First-principles data

Formula & Case & Theory & Remark & Out-of-plane polarization in the film's middle as a share of the bulk's [%] \\
\hline
short-circuited CoSi₂(111)/wz-Al₀.₇₅Sc₀.₂₅N(0001)/CoSi₂(111) heterostructure with each electrode terminated by its Si plane & 8 cation planes thick, ordered alloy with zigzag chains of the rarer cation, fluorite-type CoSi2 strained to fit the film, abrupt single-domain model & r2SCAN+rVV10 & not checked against measurements; an electrode reconstructed & 101 \\
MFM capacitor at V = 0 (film: Pca21 Hf₀.₅Zr₀.₅O₂ (001), both electrodes: Pt (111)) & 8 cation planes thick, ordered alloy, fcc Pt strained to fit the film, abrupt single-domain model, polarization counted from cubic fluorite & r2SCAN+rVV10 & not checked against measurements; the electrode is strained by up to 5.7%; an electrode reconstructed & 107 \\
a shorted capacitor of polar (Pca21) Hf0.5Zr0.5O2 (001) between W(110) electrodes & 8 cation planes thick, ordered alloy, bcc W strained to fit the film, abrupt single-domain model, polarization counted from cubic fluorite, with 1/2 O removed for each outermost cation at its top interface, polarized toward the top interface & r2SCAN+rVV10 & not checked against measurements & 94 \\
short-circuited metal-ferroelectric-metal capacitor of P4mm PbTiO₃(001) with SrO-terminated SrMoO₃(001) as the metal & 17 cation planes thick, ending in TiO2, cubic perovskite SrMoO3 strained to fit the film, abrupt single-domain model & r2SCAN+rVV10 & not checked against measurements; carriers spilled into the film in r2SCAN+rVV10, so barriers and fields reflect a pinned band edge, not the interface & 73 \\